Computed values

Compound; Symmetry; Case; Functional; Remark; Result
Sb3As; Pmm2, orthorhombic; Sb-121 Mossbauer data; r2SCAN+rVV10; -; average isomer shift relative to InSb -2.73 mm/s
KLiNpCl5; C2/c, monoclinic; -; r2SCAN+rVV10 shifted to the HSE06 gap; -; "long-wavelength refractive index 1.64; optical permittivity ε_opt 2.70; n at 589 nm 1.66; Δn(λ → ∞) 0.019; Δn(589 nm) 0.021; νd 39"
La2PdCu; Amm2; -; r²SCAN; -; g(EF) 0.98 per eV per atom
FeRh15Ir4; P4/mmm, tetragonal; -; r²SCAN; -; "Fe 3d orbital occupancy per atom 6.4; EF-referenced center of mass of the occupied Fe 3d partial DOS -3.67 eV; Rh 4d orbital occupancy per atom 8.2; EF-referenced center of mass of the occupied Rh 4d partial DOS -3.20 eV; Ir 5d orbital occupancy per atom 7.8; EF-referenced center of mass of the occupied Ir 5d partial DOS -3.57 eV"
CaPtGa; P63/mmc; -; r²SCAN; -; "interband part of Im ε(ω) at a photon energy of 3 eV 6.2; interband part of Im ε(ω) at a photon energy of 5 eV 5.5"
Li3In(AsO4)2; C2/m, monoclinic; -; r2SCAN + SOC; -; "spin splitting of the valence band 0.00 meV; valence-band spin-splitting coefficient α 0.00 eV Å; conduction-electron spin splitting 0.00 meV; CB spin-splitting coefficient α 0.00 eV Å"
Hf4Ru3Cu; Pmmm; -; r²SCAN; -; "main component Vzz of the EFG tensor at Cu -0.86 ×10²¹ V/m²; asymmetry parameter of the electric field gradient at Cu 0.11; modulus of the copper nuclear quadrupole coupling e²Qq/h 4.57 MHz; highest NQR transition frequency for Cu 2.29 MHz"
finnemanite (Pb5As3O9Cl); -; -; r²SCAN; -; ΔE(VB1–VB2) 0.00 eV
K2CeSnSe4; P2/m, monoclinic; -; HSE; HSE06 closes the semilocal gap, though in our runs on magnetic salts it nearly always widened so narrow a gap, so its electrons may have settled in another state; calculated bandgap 0.00 eV
RuRh2Pt3; P21/m; -; r²SCAN; -; "plasma energy ħω_p 4.83 eV; root-mean-square Fermi velocity 3.24 ×10⁵ m/s; product of electrical resistivity ρ and carrier mean free path λ 7.51 ×10⁻¹⁶ Ω m²; minimum plasma energy ħω_p 4.27 eV; largest intraband plasma frequency 5.42 eV; ρ0λ along the best axis 6.30 ×10⁻¹⁶ Ω m²"
Ti4Pd3Au2; C2/m, monoclinic; -; r²SCAN; -; calculated bandgap 0.00 eV
T-La2CuO4; I4/mmm; -; r²SCAN; -; "La 5d orbital occupancy per atom 1.2; DOS-weighted average of E − E_VBM over occupied La 5d states -3.58 eV; La 4f orbital occupancy per atom 0.2; DOS-weighted average of E − E_VBM over occupied La 4f states -2.66 eV; Cu 3d orbital occupancy per atom 9.2; DOS-weighted average of E − E_VBM over occupied Cu 3d states -2.55 eV"